DFT results

| crystal | case | theory | remark | result |
|---|---|---|---|---|
| β-Si3N4(0001) slab with 6.0 NH2 and 6.0 NH surface sites per nm² | reaction N-H* + Sn(tBu)(NMe2)3 → N-Sn(tBu)(NMe2)2* + HNMe2 (first ligand exchange), 1.50 nm² cell | RPBE//r2SCAN+rVV10 | r2SCAN+rVV10 missed its lab check on barriers; includes a rearrangement after desorption | overall ΔE‡ including the desorption step (greatest rise from any state to any that follows it) 2.41 eV |
| migration of the H atom deeper into Mo at its (100) surface | 1.3 H atoms/nm², from its most stable site up to 2.15 Å deep to that 2.15 to 4.3 Å deep | RPBE on rescaled rev-vdW-DF2 geometries | the same calculation in rev-vdW-DF2 missed its lab check | overall energy barrier without zero-point correction 0.35 eV |
| inward diffusion of C at the stepped Ru(10-15) surface | 1.0 C atoms/nm², from its most stable site on the surface to that up to 2.15 Å deep | r2SCAN+rVV10 on rescaled rev-vdW-DF2 geometries | the same calculation in rev-vdW-DF2 missed its lab check; a lower route may have been missed | overall energy barrier without zero-point correction 0.96 eV |
| α-Al2O3(0001) slab with a fluorinated surface holding 10.2 F per nm² | ligand transfer F* + SiHCl(CH3)2 → Cl* + SiHF(CH3)2, which hands Cl to a top Al atom (originally bonded to 2 O and 2 F), 1.37 nm² cell | HSE06-D3(BJ)//r2SCAN+rVV10 | r2SCAN+rVV10 missed its lab check on barriers; a more strongly bound state lies off this path; the starting site has a lower form | Ea,overall (largest rise from any state to a later one, incl. desorption) 0.66 eV |